DFT results

amorphous In2O3, In atom (bonded to 4 O; 3.47 Å from the defect) at interstitial H (charge -1; as a hydroxyl; nearest metals In at 2.5 Å, In at 2.6 Å, In at 2.8 Å, In at 2.9 Å and In at 3.0 Å) by LAK on r²SCAN geometries (remark: such values missed their lab check, which had only other elements; a learned potential made the glass; it may ionize in a larger cell; metals trap two of the electrons, and in HSE06 such forms are almost never as stable as charge +1; includes a lasting rearrangement of the glass) -> ¹¹⁵In NQCC (C_Q) -260 MHz
amorphous In-Ga-Zn-O (In:Ga:Zn = 3:1:1), In atom (bonded to 6 O at 2.07 to 2.25 Å), defect-free, melt-quenched sample 5 by DFT-r2SCAN (remark: such values missed their lab check, which had only other elements; a learned potential made the glass) -> ¹¹⁵In NQCC (C_Q) -195 MHz, ηQ 0.69
amorphous In-Ga-Zn-O (In:Ga:Zn = 5:1:3), In atom (bonded to 5 O at 2.05 to 2.25 Å), defect-free, melt-quenched sample 5 by DFT-r2SCAN (remark: such values missed their lab check, which had only other elements; a learned potential made the glass) -> ¹¹⁵In NQCC (C_Q) 246 MHz, ηQ 0.66
amorphous In-Ga oxide (In:Ga = 1:5), In atom (bonded to 6 O at 2.13 to 2.60 Å), defect-free, quenched sample 6 by DFT-r2SCAN (remark: such values missed their lab check, which had only other elements; a learned potential made the glass) -> ¹¹⁵In NQCC (C_Q) -179 MHz, ηQ 0.86
In-Zn-O in the amorphous phase (In:Zn at. ratio 5:1), In atom (bonded to 5 O; 2.91 Å from the defect) at interstitial H (charge -1; as a hydroxyl; nearest metals In at 2.5 Å, In at 2.6 Å, In at 2.6 Å, In at 2.8 Å and In at 2.9 Å) by DFT-r2SCAN (remark: such values missed their lab check, which had only other elements; a learned potential made the glass; it may ionize in a larger cell; metals trap two of the electrons, and in HSE06 such forms are almost never as stable as charge +1) -> ¹¹⁵In NQCC (C_Q) 198 MHz, ηQ 0.47
In-Zn-O in the amorphous phase (In:Zn at. ratio 2:1), In atom (bonded to 5 O; to 6 O without the defect; 2.83 Å from the defect) at interstitial H (charge +1; as a hydroxyl; nearest metals Zn at 2.4 Å, In at 2.6 Å, In at 2.8 Å, In at 2.9 Å and In at 3.0 Å) by LAK on r²SCAN geometries (remark: such values missed their lab check, which had only other elements; a learned potential made the glass; the structure isn't a minimum in HSE06) -> ¹¹⁵In NQCC (C_Q) -61 MHz
In-Ga-O in the amorphous phase (In:Ga at. ratio 1:2), In atom (bonded to 6 O; 2.71 Å from the defect) at interstitial H (charge +1; as a hydroxyl; nearest metals Ga at 2.4 Å, In at 2.6 Å, In at 2.7 Å, In at 2.9 Å and Ga at 3.1 Å) by LAK on r²SCAN geometries (remark: such values missed their lab check, which had only other elements; a learned potential made the glass) -> ¹¹⁵In NQCC (C_Q) 207 MHz
amorphous In-Ga-Zn-O (In:Ga:Zn = 3:2:1), In atom (bonded to 5 O at 2.07 to 2.30 Å), defect-free, melt-quenched sample 6 by DFT-r2SCAN (remark: such values missed their lab check, which had only other elements; a learned potential made the glass) -> ¹¹⁵In NQCC (C_Q) 232 MHz, ηQ 0.20
amorphous In-Ga-Zn-O (In:Ga:Zn = 2:1:2), In atom (bonded to 6 O at 2.06 to 2.53 Å), defect-free, melt-quenched sample 5 by DFT-r2SCAN (remark: such values missed their lab check, which had only other elements; a learned potential made the glass) -> ¹¹⁵In NQCC (C_Q) -195 MHz, ηQ 0.65
amorphous In-Ga-Zn-O (In:Ga:Zn = 10:1:1), In atom (bonded to 6 O; 2.81 Å from the defect) at interstitial H (charge +1; as a hydroxyl; nearest metals In at 2.8 Å, In at 2.9 Å, In at 2.9 Å, In at 3.0 Å and In at 3.0 Å) by HSE06 on r²SCAN geometries (remark: such values missed their lab check, which had only other elements; a learned potential made the glass; includes a lasting rearrangement of the glass) -> ¹¹⁵In NQCC (C_Q) -327 MHz
In-Ga-O in the amorphous phase (In:Ga at. ratio 2:1), In atom (bonded to 5 O; 2.67 Å from the defect) at interstitial H (charge +1; as a hydroxyl; nearest metals In at 2.3 Å, In at 2.6 Å, In at 2.7 Å, In at 2.7 Å and Ga at 3.0 Å) by LAK on r²SCAN geometries (remark: such values missed their lab check, which had only other elements; a learned potential made the glass) -> ¹¹⁵In NQCC (C_Q) 188 MHz
amorphous In-Ga-Zn-O (In:Ga:Zn = 2:3:1), In atom (bonded to 6 O; 3.58 Å from the defect) at interstitial H (charge +1; as a hydroxyl; nearest metals Ga at 2.4 Å, Ga at 2.5 Å, Ga at 3.2 Å, Ga at 3.2 Å and In at 3.5 Å) by DFT-r2SCAN (remark: such values missed their lab check, which had only other elements; a learned potential made the glass; includes a lasting rearrangement of the glass) -> ¹¹⁵In NQCC (C_Q) -268 MHz, ηQ 0.62
amorphous In-Ga-Zn-O (In:Ga:Zn = 5:1:6), In atom (bonded to 5 O at 2.09 to 2.26 Å), defect-free, melt-quenched sample 7 by DFT-r2SCAN (remark: such values missed their lab check, which had only other elements; a learned potential made the glass; the sign means little, as η is near 1) -> ¹¹⁵In NQCC (C_Q) 255 MHz, ηQ 0.96
amorphous In-Ga-Zn-O (In:Ga:Zn = 4:1:1), In atom (bonded to 5 O at 2.05 to 2.24 Å), defect-free, melt-quenched sample 7 by DFT-r2SCAN (remark: such values missed their lab check, which had only other elements; a learned potential made the glass) -> ¹¹⁵In NQCC (C_Q) 110 MHz, ηQ 0.87
In-Zn-O in the amorphous phase (In:Zn at. ratio 1:1), In atom (bonded to 6 O at 2.14 to 2.28 Å), defect-free, melt-quenched sample 7 by HSE06 on r²SCAN geometries (remark: such values missed their lab check, which had only other elements; a learned potential made the glass) -> ¹¹⁵In NQCC (C_Q) 131 MHz
amorphous In-Ga-Zn-O (In:Ga:Zn = 2:1:3), In atom (bonded to 6 O; 2.67 Å from the defect) at interstitial H (charge +1; as a hydroxyl; nearest metals Zn at 2.4 Å, Ga at 2.4 Å, In at 2.4 Å, Zn at 2.6 Å and In at 2.7 Å) by HSE06 on r²SCAN geometries (remark: such values missed their lab check, which had only other elements; a learned potential made the glass; includes a lasting rearrangement of the glass) -> ¹¹⁵In NQCC (C_Q) 232 MHz
In-Ga-O in the amorphous phase (In:Ga at. ratio 3:1), In atom (bonded to 4 O at 2.03 to 2.09 Å), defect-free, melt-quenched sample 8 by HSE06 on r²SCAN geometries (remark: such values missed their lab check, which had only other elements; a learned potential made the glass) -> ¹¹⁵In NQCC (C_Q) 234 MHz